{"formula": "lithium cyanide", "sg": "Pnma", "case": "(010)-oriented surface, film thickness 9.1 Å", "xc": "HSE12", "theoretical smallest direct gap [eV]": 8.030}
{"formula": "MgHfAs2", "sg": "R3m", "case": "(11-20) surface, 5.7 Å film", "xc": "hybrid DFT (HSE06)", "theoretical smallest direct gap [eV]": 0.452}
{"formula": "B₄CO₄", "sg": "I4̄", "case": "(110)-oriented surface, film thickness 12.1 Å", "xc": "r2SCAN+D4", "theoretical smallest direct gap [eV]": 5.412}
{"formula": "In₂O₈SnTe", "sg": "Cmmm", "xc": "hybrid DFT (HSE06)", "theoretical smallest direct gap [eV]": 2.446, "hole mass (harmonic mean over directions) [m_e]": 1.529}
{"formula": "CoH₆LiNa₂", "sg": "Fm3̄m", "case": "(110)-oriented surface, film thickness 9.9 Å", "xc": "hybrid DFT (HSE06)", "theoretical smallest direct gap [eV]": 4.238}
{"formula": "GeKTe₃", "sg": "P1̄", "xc": "hybrid DFT (HSE06)", "theoretical smallest direct gap [eV]": 1.500}
{"formula": "scrutinyite (lead dioxide)", "xc": "HSE12s", "theoretical smallest direct gap [eV]": 0.353}
{"formula": "AgScSe₂", "sg": "P2₁2₁2₁", "case": "(001)-oriented surface, film thickness 13.1 Å", "xc": "HSE12s", "theoretical smallest direct gap [eV]": 1.958}
{"formula": "RhTeBr", "sg": "C2/m", "case": "sheet, 1 layer", "xc": "TASK", "theoretical smallest direct gap [eV]": 1.523}
{"formula": "BaBiBrCa", "sg": "R3̄m", "case": "(101̄1)-oriented surface, film thickness 4.5 Å", "xc": "hybrid DFT (HSE06)", "theoretical smallest direct gap [eV]": 2.191}
{"formula": "AuRb₃Sn₄", "sg": "Pmmn", "case": "(100)-oriented surface, film thickness 10.6 Å", "xc": "HISS", "theoretical smallest direct gap [eV]": 0.454}
{"formula": "CsSe₃Te", "sg": "P2₁/c", "case": "(001)-oriented surface, film thickness 6.5 Å", "xc": "HISS", "theoretical smallest direct gap [eV]": 1.254}
{"formula": "La₂MgO₆Si", "sg": "I4/m", "case": "(100)-oriented surface, film thickness 10.7 Å", "xc": "DFT-PBEsol", "theoretical smallest direct gap [eV]": 3.775}
{"formula": "La2NSeF", "sg": "C2/m", "case": "(110) surface, 15.1 Å film", "xc": "HISS", "theoretical smallest direct gap [eV]": 3.395}
{"formula": "Ca₂O₅W", "sg": "C2", "case": "(001)-oriented surface, film thickness 10.7 Å", "xc": "hybrid DFT (HSE06)", "theoretical smallest direct gap [eV]": 5.284}
{"formula": "BeCdSSe", "sg": "P3m1", "case": "(112̄0)-oriented surface, film thickness 5.7 Å", "xc": "r2SCAN+rVV10", "theoretical smallest direct gap [eV]": 2.590}